DFT results

[HSE] Mg on Hf's site near the interface of monoclinic HfO2(001) on amorphous SiO2, 1.2 Å into the monoclinic HfO2 from interface 2, at a site bonded to 7 O (remark: one site in one model; involves a charge at which the stack's own anions bond to each other; this method missed its lab check): 0/-1 CTL referenced to the VBM of amorphous SiO₂ = 2.34 eV, conduction band minimum of amorphous SiO₂ minus the (0/-1) charge transition level = 5.13 eV
[HSE] O_i near the SiO₂/GaN interfaces (polar faces of GaN), 0.8 Å into the amorphous SiO2 from interface 1, the Ga face, (0001), of GaN against SiO2, bonded to 2 Ga + 1 Si at charge +1, bonded to 1 Ga + 1 Si at charge -2 (remark: one site in one model; the defect moves or rebonds away from this site; this method missed its lab check): 0/-2 CTL referenced to the VBM of amorphous SiO₂ = 3.10 eV, conduction band minimum of amorphous SiO₂ minus the (0/-2) charge transition level = 4.38 eV